Computed values

At the DFT-r2SCAN level, sodium barium phosphide (NaBaP) [P4/nmm, No. 129] shows an electronic permittivity of 7.71.